formula, space group, theory, bulk modulus [GPa]
Nb1 S8 W3, "P-6m2, hexagonal", GFN1-xTB (tight binding), 60